Crystal & Space group & Case & Functional & Result \\
\hline
Ag2 Cu1 Sn1 & No. 25 & at p = 20 GPa & revPBE & D(E) averaged from about 0.2 eV below to about 0.2 eV above E_F 0.233 states/eV per atom \\
WHfS4 & P-6m2 & -0.8% biaxial strain in the (0001) plane & rev-vdW-DF2 & (0001) out-of-plane strain 0.254 % \\
Mn1 Rb1 Sb1 & No. 129 & - & HSE06 & computed band gap E_g 1.69 eV \\
sodium antimonite & No. 166 & - & SevenNet-l3i5 (machine-learned potential) & Debye temperature from elastic constants 356.4 K \\
ordered TiCl1.5I1.5 & No. 6 & - & PBE+D3(BJ) & formation energy per atom -1.40 eV atom⁻¹ \\
Ba3TaTi2O9 & P4/mmm & at 6 GPa & r2SCAN & volume change -3.141 % \\
Ir1 Ni1 Si2 Ti2 & No. 11 & +1.5% uniaxial deformation along [001] & r2SCAN & mean atomic volume 13.8 Å3/atom \\
Co3 Zn2 & No. 166 & ferromagnetic configuration & PBE & magnetic moment per atom 0.88 μB per atom \\